According to r2SCAN, TaBiPbBaO6 in Cm has a ⟨d⟩ from the Pb site to its 5 NNs of 2.601 Å.